| compound | space group | system | method | remark | result |
|---|---|---|---|---|---|
| Ga1 In1 S2 | P-6m2 | on the lattice of InGaSe2 | HSE06 | - | calculated band-gap energy 1.37 eV |
| Cd3 Mg4 O7 | Imm2 | -1% uniaxial strain along [010] | r2SCAN | - | harmonic average of the effective mass of holes over crystal directions 1.484 m0; E_strain 0.470 meV/atom; uniaxial normal stress (compression negative) -1.029 GPa |
| zirconium(IV) silicate (ZrSiO4) | I-4m2 | - | PBE0@PBE | - | calculated lowest direct bandgap 6.012 eV |
| polar orthorhombic zirconium(IV) oxide | - | +2.25% uniaxial strain along [001], other dimensions held | PBE | - | mean nearest-neighbor separation 2.080 Å; minimum first-shell distance around Zr 2.049 Å; maximum first-shell bond length around zirconium 2.343 Å |
| Ir1 Ni3 Si4 | R3 | - | MACE-MPA-0 (machine-learned potential) | - | lowest q = 0 optical phonon frequency ν_opt (minus sign if imaginary) 102.0 cm⁻¹ |
| Ge1 Sn1 Te2 | - | free-standing 2D crystal | RPBE | doubtful | ionization potential (IP) 4.46 eV |
| MnP-type nickel monosilicide | - | +1.6% biaxial strain in the (001) plane | PBEsol | doubtful: the k-mesh, or the interpolation on it, may be too coarse | mean density of states in a window of roughly ±0.2 eV centred on EF 0.254 states/eV per atom |
| AlCl3 | - | sheet | r2SCAN | - | ionization potential (IP) 8.29 eV |
| Bi1 Ge2 Sb3 Te8 | Cm | at 1 GPa | rev-vdW-DF2 | - | calculated band-gap energy 0.00 eV |
| Ca1 Co1 Fe1 Sb2 | I-4m2 | - | PET-OMat-S (machine-learned potential) | not the ground state | V/N 20.3 Å³ per atom |
| zinc metasilicate (ZnSiO3) | C2/m | -0.75% uniaxial strain along [010] | HSE06@PBE | - | calculated band-gap energy 4.82 eV |
| Cd1 Mg2 O6 Zn3 | Pmmm | +1.6% biaxial strain in the (001) plane | r2SCAN | - | maximum first-shell bond length around oxygen 2.304 Å; (001) out-of-plane strain -1.110 % |